Within r²SCAN+rVV10, Gd2Ti2O5Te2 (space group I4/mmm) is found to have a n(O 2p) per atom summed over filled states of 4.9, a centroid of the occupied O 2p PDOS (EF = 0) of -5.27 eV, a n(Te 5s) per atom summed over filled states of 1.7, a centroid of the occupied Te 5s PDOS (EF = 0) of -10.38 eV, a n(Te 5p) per atom summed over filled states of 4.4 and a centroid of the occupied Te 5p PDOS (EF = 0) of -1.80 eV.
Within r²SCAN+rVV10, Na3PaPu2Se6 (space group C2/m) is found to have a n(Se 4p) per atom summed over filled states of 4.6 and a centroid of the occupied Se 4p PDOS (EF = 0) of -3.65 eV.
Within r²SCAN+rVV10, USn2Cl8 (space group C2/m) is found to have a n(U 6d) per atom summed over filled states of 2.1, a n(U 5f) per atom summed over filled states of 2.8, a uranium 5f band centre (filled states only, valence band top at zero) of -0.86 eV, a n(Sn 5s) per atom summed over filled states of 1.9, a tin 5s band centre (filled states only, valence band top at zero) of -5.22 eV and a n(Sn 5p) per atom summed over filled states of 1.3.
Within r2SCAN meta-GGA, RhIrCuGe (space group F-43m) is found to have a n(Rh 4d) per atom summed over filled states of 8.5, a centroid of the occupied Rh 4d PDOS (EF = 0) of -2.87 eV, a n(Ir 5d) per atom summed over filled states of 8.2, a centroid of the occupied Ir 5d PDOS (EF = 0) of -3.18 eV, a n(Cu 3d) per atom summed over filled states of 9.7 and a centroid of the occupied Cu 3d PDOS (EF = 0) of -2.69 eV.
C10H10F3NO7 (space group P-1) was studied in r²SCAN+rVV10, where its n(C 2p) per atom summed over filled states equals 2.3, its carbon 2p band centre (filled states only, valence band top at zero) equals -5.16 eV, its n(H 1s) per atom summed over filled states equals 0.7, its hydrogen 1s band centre (filled states only, valence band top at zero) equals -5.13 eV, its n(O 2p) per atom summed over filled states equals 4.6 and its oxygen 2p band centre (filled states only, valence band top at zero) equals -3.21 eV.
Within r²SCAN+rVV10, defect chalcopyrite MgGa2Se4 is found to have a n(Ga 4s) per atom summed over filled states of 1.0, a gallium 4s band centre (filled states only, valence band top at zero) of -6.83 eV, a n(Ga 4p) per atom summed over filled states of 1.8, a n(Se 4p) per atom summed over filled states of 4.7 and a selenium 4p band centre (filled states only, valence band top at zero) of -1.96 eV.
Fe15Co (space group Pm-3m) was studied in r2SCAN meta-GGA, where its n(Fe 3d) per atom summed over filled states equals 6.8, its centroid of the occupied Fe 3d PDOS (EF = 0) equals -2.34 eV, its n(Co 3d) per atom summed over filled states equals 7.8 and its centroid of the occupied Co 3d PDOS (EF = 0) equals -2.49 eV.
TiNb2V2B6 (space group Cmmm) was studied in r2SCAN meta-GGA, where its n(Ti 3d) per atom summed over filled states equals 2.9, its centroid of the occupied Ti 3d PDOS (EF = 0) equals -3.16 eV, its n(Nb 4d) per atom summed over filled states equals 4.1, its centroid of the occupied Nb 4d PDOS (EF = 0) equals -3.25 eV, its n(V 3d) per atom summed over filled states equals 3.8 and its centroid of the occupied V 3d PDOS (EF = 0) equals -2.36 eV.
Within r2SCAN meta-GGA, Rb2Ca(SeO3)2 (space group R-3m) is found to have a n(Rb 4p) per atom summed over filled states of 6.0, a rubidium 4p band centre (filled states only, valence band top at zero) of -9.12 eV, a n(Se 4p) per atom summed over filled states of 2.2, a selenium 4p band centre (filled states only, valence band top at zero) of -4.59 eV, a n(O 2p) per atom summed over filled states of 5.0 and an oxygen 2p band centre (filled states only, valence band top at zero) of -2.24 eV.
Within r2SCAN meta-GGA, Pb3TeO6 (space group R-3) is found to have a n(Te 5p) per atom summed over filled states of 1.3, a tellurium 5p band centre (filled states only, valence band top at zero) of -5.38 eV, a n(O 2p) per atom summed over filled states of 5.0 and an oxygen 2p band centre (filled states only, valence band top at zero) of -2.62 eV.
Within r2SCAN meta-GGA, Nb6PdAu (space group Pm-3) is found to have a n(Nb 4d) per atom summed over filled states of 4.2, a centroid of the occupied Nb 4d PDOS (EF = 0) of -2.11 eV, a n(Pd 4d) per atom summed over filled states of 9.0, a centroid of the occupied Pd 4d PDOS (EF = 0) of -4.03 eV, a n(Au 5d) per atom summed over filled states of 9.4 and a centroid of the occupied Au 5d PDOS (EF = 0) of -5.79 eV.
Na2UTeO7 (space group Ama2) was studied in r2SCAN meta-GGA, where its n(Te 5p) per atom summed over filled states equals 1.2, its tellurium 5p band centre (filled states only, valence band top at zero) equals -5.38 eV, its n(O 2p) per atom summed over filled states equals 4.8 and its oxygen 2p band centre (filled states only, valence band top at zero) equals -2.32 eV.
Li7B18Cl (space group Amm2) was studied in r2SCAN meta-GGA, where its n(B 2p) per atom summed over filled states equals 2.6, its n(Cl 3p) per atom summed over filled states equals 5.7 and its chlorine 3p band centre (filled states only, valence band top at zero) equals -5.88 eV.
Mn2GaN (space group C2/m) was studied in r2SCAN meta-GGA, where its n(Mn 3d) per atom summed over filled states equals 5.5, its centroid of the occupied Mn 3d PDOS (EF = 0) equals -3.19 eV, its n(Ga 4s) per atom summed over filled states equals 1.2, its centroid of the occupied Ga 4s PDOS (EF = 0) equals -6.64 eV, its n(Ga 4p) per atom summed over filled states equals 2.4 and its centroid of the occupied Ga 4p PDOS (EF = 0) equals -3.85 eV.
La6Fe2Au (space group Immm) was studied in r2SCAN meta-GGA, where its n(La 5d) per atom summed over filled states equals 2.3, its centroid of the occupied La 5d PDOS (EF = 0) equals -1.36 eV, its n(La 4f) per atom summed over filled states equals 0.1, its centroid of the occupied La 4f PDOS (EF = 0) equals -1.12 eV, its n(Fe 3d) per atom summed over filled states equals 6.7 and its centroid of the occupied Fe 3d PDOS (EF = 0) equals -2.35 eV.
Tb2Te3 (space group Fddd) was studied in r²SCAN+rVV10, where its n(Tb 5d) per atom summed over filled states equals 1.9, its n(Te 5s) per atom summed over filled states equals 1.7, its tellurium 5s band centre (filled states only, valence band top at zero) equals -10.48 eV, its n(Te 5p) per atom summed over filled states equals 4.6 and its tellurium 5p band centre (filled states only, valence band top at zero) equals -2.04 eV.